First-principles data

- exchange reaction IrF6(g) + TiCl4(g) → IrClF5(g) + TiCl3F(g): ωB97X-D3(BJ) first reactant's reacting Ir–F bond length 1.83 angstrom, first-reactant Mayer bond order for the Ir–F bond that undergoes reaction 0.96, Hirshfeld atomic charge on iridium in reactant 1 0.87 e, length of the reacting Ti–Cl bond in the second reactant 2.16 angstrom, Mayer bond order of the second reactant's reacting titanium–chlorine bond 1.20, Hirshfeld partial charge on the Ti atom of the second reactant 0.42 e
- gas-phase IrF6···AlCl3 adduct formed prior to ligand exchange to IrClF5 and AlCl2F, total spin 3/2: ωB97X-D3(BJ) d(Ir–F) for the bond broken by the reaction 2.02 angstrom, MBO of the Ir–F bond that breaks in the reaction 0.40, d(Al–Cl) for the bond broken by the reaction 2.20 angstrom, MBO of the Al–Cl bond that breaks in the reaction 0.83, r_Ir–Cl (bond formed during the reaction) 4.33 angstrom, MBO(Ir–Cl) for the bond formed during the reaction 0.00
- gaseous IrF(CO)3⁺, doublet, cation of: tricarbonylfluoroiridium: ωB97X-D3(BJ) distance between Ir and F 1.916 angstrom, shortest Ir–C bond length (central atom to ligand) 1.939 angstrom, longest centre–ligand distance r_max(Ir–C) 2.006 angstrom, smallest ∠(C–Ir–C) 93 degrees, ∠(C–Ir–C)_max 174 degrees, smallest ∠(C–Ir–F) 87 degrees
- IrF6 + HI → IrF5I + HF TS (protolysis, gas phase), quartet path, step 1 of 2: ωB97X-D3(BJ) d(Ir–F) for the bond broken by the reaction 1.97 angstrom, MBO of the Ir–F bond that breaks in the reaction 0.50, d(H–I) for the bond broken by the reaction 1.61 angstrom, MBO of the H–I bond that breaks in the reaction 0.95, r_Ir–I (bond formed during the reaction) 3.62 angstrom, MBO(Ir–I) for the bond formed during the reaction 0.04